| Compound | Symmetry | System | Functional | Remark | Result |
|---|---|---|---|---|---|
| (101)-oriented α-cristobalite SiO2 with a single-silanol surface concentration of 4.9 × 10¹⁴ cm⁻² | - | W atom (in Cl3H2NW; bonded to N and 3 Cl, and to 2 O of the surface) of the adsorbed product of the step O-WCl4* + NH3 → O-WCl3(NH2)* + HCl (earlier: WCl5 binds at O-H and loses Cl as HCl), adsorption density 0.61 nm⁻² | r²SCAN on r²SCAN+rVV10 geometries | the product may have lower forms | ground-state QTAIM charge of W 2.46 e; final-state Bader charge of W, including the core-hole charge 2.25 e; site-resolved W spin moment in the electronic ground state 0.84 μB; local spin moment ms(W) with the core hole present 0.71 μB; Bader electron gain ΔN of the adsorbate in response to core ionization (overestimates the transferred charge) 0.32 |
| hafnium oxide | Pca2_1, orthorhombic | C-H pair (C_O–H_i), charge +3, at a 3-fold site of O, C1 symmetry, local vibrational mode: the 5th highest of 5, mainly a stretch of O-C | DFT (r2SCAN) | its lab check passed, but had no case like this | H→D isotope shift of the defect's harmonic vibrational frequency -16.6 cm^-1; harmonic H/D frequency ratio with the defect's H replaced by D 1.019; ¹²C→¹³C isotope shift of the harmonic frequency for the defect's C atom -20.9 cm^-1; ¹⁶O → ¹⁸O isotope shift of the harmonic frequency for an O atom 1.46 Å from the defect C atom -13.1 cm^-1 |